Simulation summary

1. 21R-SiC, ε_[1-100] = +3%, uniaxial: GGA-PBEsol a-axis lattice constant 3.146 Å, cell parameter along the c axis 52.75 Å, density 3.149 g/cc, avg. NN distance r_NN 1.893 Å, distance from silicon to the closest atom in its first coordination shell 1.891 Å, longest Si bond length in the first coordination shell 1.921 Å [lab value: unstrained SiC (21R, R3m): a = 3.073, c = 52.78 Å; unstrained SiC (phase not stated): density 3.16 g/cm³ (ceramic, 293 K, sintered)]